First-principles data

At the r2SCAN meta-GGA level, ordered Mg0.5Hg0.5MnTe2 in R3m, No. 160 (remark: not the ground state) shows an elastic constant C44 of 11.44 GPa, a largest spin moment on one atom of 4.617 μB, a Poisson's ratio (Hill average) of 0.354, a longitudinal speed of sound in a polycrystal of 3.322 km/s, a transverse speed of sound in a polycrystal of 1.581 km/s and an elastic Debye temperature of 164.3 K. According to r2SCAN meta-GGA, LiHfIrGe in F-43m has an elastic constant C44 of 108.9 GPa, a Poisson's ratio (Hill average) of 0.302, a longitudinal speed of sound in a polycrystal of 4.647 km/s, a transverse speed of sound in a polycrystal of 2.475 km/s and an elastic Debye temperature of 333.4 K. According to MACE-MPA-0 (machine-learned potential), TiPdS2 in P-6m2, No. 187 has an elastic constant C44 of 12.26 GPa, a Poisson's ratio (Hill average) of 0.350, a longitudinal speed of sound in a polycrystal of 4.852 km/s, a transverse speed of sound in a polycrystal of 2.333 km/s and an elastic Debye temperature of 296.0 K. At the MACE-MPA-0 (machine-learned potential) level, Y2Pd3ZnSi4 in P-4m2, No. 115 shows an elastic constant C44 of 55.07 GPa, a Poisson's ratio (Hill average) of 0.343, a longitudinal speed of sound in a polycrystal of 5.229 km/s, a transverse speed of sound in a polycrystal of 2.555 km/s and an elastic Debye temperature of 329.8 K. According to PET-OMat-S (machine-learned potential), Ag4CuIn3 in P3m1, No. 156 has an elastic constant C44 of 24.50 GPa and a Poisson's ratio (Hill average) of 0.390. According to MACE-MPA-0 (machine-learned potential), PbTa7O9 in P4/mmm, No. 123 has an elastic constant C44 of 62.19 GPa, a Poisson's ratio (Hill average) of 0.335, a longitudinal speed of sound in a polycrystal of 5.005 km/s, a transverse speed of sound in a polycrystal of 2.496 km/s and an elastic Debye temperature of 352.9 K. At the PET-MAD-S 1.6 (machine-learned potential) level, SnGe4Si7 in P3m1 shows an elastic constant C44 of 39.68 GPa, a Poisson's ratio (Hill average) of 0.252, a Vickers hardness (empirical estimate) of 6.767 GPa, a longitudinal speed of sound in a polycrystal of 5.963 km/s, a transverse speed of sound in a polycrystal of 3.434 km/s and an elastic Debye temperature of 404.8 K. According to EAM (force field), Pd6AuPt in P4/mmm has an elastic constant C44 of 68.88 GPa, a Poisson's ratio (Hill average) of 0.379, a longitudinal speed of sound in a polycrystal of 4.219 km/s, a transverse speed of sound in a polycrystal of 1.862 km/s and an elastic Debye temperature of 254.0 K. At the CHGNet 0.3.0 (machine-learned potential) level, TiTaO4 in I-4m2, No. 119 shows an elastic constant C44 of 6.83 GPa and a Poisson's ratio (Hill average) of 0.414. According to MACE-MPA-0 (machine-learned potential), La2Pd4Si4ON in P4/mmm, No. 123 has an elastic constant C44 of 47.23 GPa, a Poisson's ratio (Hill average) of 0.377, a longitudinal speed of sound in a polycrystal of 5.014 km/s, a transverse speed of sound in a polycrystal of 2.228 km/s and an elastic Debye temperature of 295.2 K. According to WC, CsIBr2 in P63/mmc has an elastic constant C44 of -0.33 GPa. According to EAM (force field), Ta4W5 in P-3m1 has an elastic constant C44 of 101.9 GPa, a Poisson's ratio (Hill average) of 0.307, a longitudinal speed of sound in a polycrystal of 4.665 km/s, a transverse speed of sound in a polycrystal of 2.460 km/s and an elastic Debye temperature of 320.4 K. According to PET-OMat-S (machine-learned potential), TiNiC2 in P4/nmm, No. 129 has an elastic constant C44 of 44.78 GPa, a Poisson's ratio (Hill average) of 0.343, a longitudinal speed of sound in a polycrystal of 7.191 km/s, a transverse speed of sound in a polycrystal of 3.517 km/s and an elastic Debye temperature of 557.0 K. According to MACE-MPA-0 (machine-learned potential), SrAl2PtO6 in R-3, No. 148 has an elastic constant C44 of 23.72 GPa, a Poisson's ratio (Hill average) of 0.303, a longitudinal speed of sound in a polycrystal of 5.795 km/s, a transverse speed of sound in a polycrystal of 3.081 km/s and an elastic Debye temperature of 432.3 K. At the SevenNet-0 (machine-learned potential) level, CsRb2RhO4 in I-4m2, No. 119 shows an elastic constant C44 of 7.16 GPa, a Poisson's ratio (Hill average) of 0.321, a longitudinal speed of sound in a polycrystal of 3.111 km/s, a transverse speed of sound in a polycrystal of 1.596 km/s and an elastic Debye temperature of 188.7 K. According to MACE-MPA-0 (machine-learned potential), Co2FePtNi2 in P4mm, No. 99 has an elastic constant C44 of 131.6 GPa, a Poisson's ratio (Hill average) of 0.287, a longitudinal speed of sound in a polycrystal of 5.490 km/s, a transverse speed of sound in a polycrystal of 3.001 km/s and an elastic Debye temperature of 433.9 K.